| Formula | System | Functional | Remark | Result |
|---|---|---|---|---|
| the reaction Ti(NH2)F2* + H* → Ti(NH2)F* + HF* on N/Ti-terminated TiN(100) | - | harmonic transition-state theory on r2SCAN+rVV10//rev-vdW-DF2 | the same calculation in rev-vdW-DF2 missed its lab check on barriers; freeing the products takes more than this barrier; a reactant or product has no intact minimum | log10 of the forward rate constant in s⁻¹ (200 °C, per site at unit coverages) -7.7; log10 of the forward rate constant in s⁻¹ (300 °C, per site at unit coverages) -4.1; log10 of the forward rate constant in s⁻¹ (400 °C, per site at unit coverages) -1.6 |
| monoclinic (P21/c) Hf0.5Zr0.5O2 with Al on 6.25% of the cation sites and compensating vacancies on 1.56% of the O sites | clamped to the polar phase's (001) plane at -3% biaxial strain, in its own lowest orientation, one quasi-random Hf15Zr15Al2O63 cell | r2SCAN+rVV10 | - | mean Born effective charge of Al 3.35 e; mean Born effective charge of Hf 5.13 e; mean Born effective charge of Zr 5.23 e; mean Born effective charge of O -2.57 e |
| α-cristobalite SiO$_{2}$(101) surface with 4.9 single silanol groups per nm² | band of the N-C stretch of CH3 bonded to N (mixed with the skeletal bend at Hf bonded to three N and two O; N-C stretch of CH2 bonded to C and N; one mode per cell) at the reacting site after the step O-H* + Hf(NEtMe)4 → O-Hf(NEtMe)3* + HNEtMe, supercell cross-section 1.6 nm² | rev-vdW-DF2 | the product may have lower forms | mean length of the stretching bonds 1.455 Å |
| a-InGaZnO$_{4}$ | O atom (bonded to 2 In and 1 Ga; 3.75 Å from the defect) at an O vacancy holding one H (charge +1; as H on metal; the missing O was bonded to 1 Ga and 2 Zn; nearest metals Ga at 1.7 Å, Zn at 2.2 Å, Zn at 2.3 Å, Ga at 3.2 Å and Ga at 3.4 Å) | DFT-r2SCAN | not checked against measurements; a learned potential made the glass; without the cell's charged background, about 0.2 eV higher per unit of positive charge; with the core hole its sign may differ | initial-state O 1s binding-energy shift (relative to its element's mean in the defect-free film) -0.02 eV; initial-state O 1s binding-energy shift (relative to the same atom without the defect) 0.05 eV |
| H-covered Si(001)-2×1 | reaction SiHCl3(g) + H* → SiHCl2* + HCl(g) (exchange with a surface group; the two bonds swap partners) at a surface Si atom, 2.36 nm² cell | transition-state theory on ωB97M-V//r2SCAN+rVV10 with a CCSD(T) cluster correction | not checked against measurements | log10 of the rate constant of crossing the barrier in s⁻¹ (from the adsorbed state, 800 °C) 2.8; log10 of the rate constant of crossing the barrier in s⁻¹ (from the adsorbed state, 1000 °C) 4.4 |
| AlN(0001), with NH2 on three in four of the top Al atoms and NH3 on the rest | reaction NH2* + EtOH → OEt* + NH3 (EtOH = ethanol), 1.00 nm² cell | HSE06-D3(BJ)//r2SCAN+rVV10 | not checked against measurements; the polar slab has an unscreened field | reaction energy (from the separated reactants to the separated products) -0.53 eV |
| acetic acid adsorbed on fluorinated monoclinic ZrO2(-111), with 18.0 F per nm² | molecular adsorption, coverage 0.75 nm⁻² | HSE06-D3//r2SCAN+rVV10 | not checked against measurements; the surface is metastable, as it has a lower form; a bond of the surface opens | adsorption energy (negative if bound) -1.46 eV |
| antipolar orthorhombic (Pbca) ZrO$_{2}$ doped with 6.25 cat.% Sc, charge-compensated by oxygen vacancies on 1.56% of the O sites | ε$_{xx}$ = ε$_{yy}$ = -1% referred to the polar phase's (001) plane, this phase's own lowest-energy orientation, one SQS realization, Zr$_{30}$Sc$_{2}$O$_{63}$ | r2SCAN+rVV10 | not checked against measurements | energy relative to the polar Pca21 film -15.2 meV per formula unit |
| phosphorus-substituted Al$_{0.67}$Sc$_{0.33}$N in the wurtzite structure at an anion-site concentration of 2.08% | stress-free, Al$_{32}$Sc$_{16}$PN$_{47}$ SQS supercell, one configuration | DFT-HSE06 | the same calculation in r2SCAN+rVV10 missed its lab check | optical permittivity perpendicular to c 4.83; optical permittivity along c 5.08 |
| an extra Ru atom in hydrogenated amorphous silicon carbide (SiC:H) with 42% H | charge 0, mean over cells' lowest sites | DFT-r2SCAN | the glass is a bond-switching model | net spin moment 0 μB |
| N_O defect in a-In-Ga-Zn-O with a cation ratio of In:Ga:Zn = 5:1:3 | parent site O, CN = 4: Zn (2.10 Å), In (2.10, 2.12, 2.33 Å) | HSE06 (relaxed in HSE06) | a learned potential made the glass; not checked against measurements, and a related check on crystals missed; one site in one model | effective correlation energy U -0.02 eV |
| Al(CH$_{3}$)$_{2}$Cl + Zn(C$_{2}$H$_{5}$)$_{2}$ → Al(C$_{2}$H$_{5}$)(CH$_{3}$)Cl + Zn(C$_{2}$H$_{5}$)(CH$_{3}$) (gas-phase ligand exchange) | - | ωB97X-D3(BJ) | - | Al-C distance (reacting bond in the first reactant) 1.94 Å; Al-C Mayer bond order (reacting bond in the first reactant) 1.10; Hirshfeld charge on the Al in the first reactant 0.58 e; Zn-C distance (reacting bond in the second reactant) 1.96 Å; Zn-C Mayer bond order (reacting bond in the second reactant) 0.97; Hirshfeld charge on the Zn in the second reactant 0.48 e |